1. uncovered (110) face of molybdenum, gain peak (mostly the C-O stretch of O bonded to C and Mo) in the infrared difference spectrum (after less before, reacting groups only, field normal to the surface, 20 cm-1 line width) of the step W(CO)6 → W(CO)5* + CO*, 1.1 nm² supercell: r²SCAN+rVV10 (remark: not checked against measurements; the product may have lower forms) integrated absorption intensity A gained per cell, as for one IR line of equal height 6.8 km/mol
2. GaP (space group F-43m), recoiling Ga atom, bonded to 4 P, 144-atom cell at 0 K, kicked along [-1 1 0.2], 43° from pointing at a bonded neighbour, on a line that passes 0.5 Å from the Ga atom 3.8 Å ahead, one trajectory after a recoil of 13.1 eV: r²SCAN molecular dynamics time at which the potential energy reaches its maximum 125.4 fs, distance between the recoiling atom and its original site at the time of maximum PE 3.49 angstrom, d_min(Ga–Ga) reached in the cell 2.11 angstrom, shortest Ga-P interatomic distance in the supercell during the trajectory 1.94 angstrom, d_min(P–P) reached in the cell 3.01 angstrom
3. diamond-cubic Ge (space group Fd-3m), Al on Ge's site next to interstitial Li, at the measured lattice, charge 0, atom: Li with 1 Al at 2.55 Å and 9 Ge at 2.55 to 2.87 Å, part of the defect: PBEsol ΔSCF on r²SCAN geometries (remark: such values missed their lab check, which had only other elements; one k-point can split like atoms by about 0.3 eV) Li 1s core-level binding energy shift relative to interstitial Li in charge state +1 -0.35 eV
4. rutile GeO2 (P42/mnm) with Sn on 2.08% of the Ge sites (7.5×10²⁰ cm⁻³), periodic array of neutral dopants, at the undoped r2SCAN lattice, no spin-orbit coupling: TASK on r²SCAN geometries (remark: not checked against measurements) number of itinerant carriers in the host bands per dopant 0.00
5. NH3(ads) → NH2(ads) + H(ads) on MeCp-covered Rh(111) (1.9 MeCp/nm²), 1.57 nm² surface supercell: rev-vdW-DF2 N-H bond length in the transition state (breaking bond) 1.65 angstrom, ν_imag of the transition state (magnitude, slab frozen) 909 cm-1, q_Bader(ads) at the TS -0.22 e, change in forward activation energy on including zero-point energy -0.27 eV
6. the aqueous reaction HCl + Ga(OH)2(NHGaF(OH)(H2O))(H2O) → Ga(OH)2(NH2)(H2O) + GaFCl(OH)(H2O), undissociated molecules at 1 mol/L in pure water, no explicit solvent: DLPNO-CCSD(T)/CBS//B3LYP-D4 plus ωB97M-V/SMD solvation (remark: checked against only a few measurements) Gibbs free energy of reaction at 25 °C -66.2 kJ mol⁻¹
7. zinc-blende CSi, F-on-C substitution, net spin moment: 0 μB for charge +3, 1 μB for charge +2: r2SCAN meta-GGA (remark: such energies were too low in their lab check) vertical transition energy for radiative electron capture, initial charge state +3 0.89 eV, vertical defect-to-conduction-band transition energy, initial charge +2 1.23 eV, classical (Franck-Condon) emission energy for radiative hole capture at charge +2 0.49 eV, vertical valence-band-to-defect transition energy, initial charge +3 0.83 eV
8. atomic H adsorbate on Si-terminated CoSi2(111) with a preadsorbed H density of 10.8 per nm², 1.12 nm² surface supercell: rev-vdW-DF2 net Bader charge of the adsorbate -0.62 e, adsorbate-induced work function change 0.09 eV, highest harmonic vibrational frequency of the adsorbate 2017 cm-1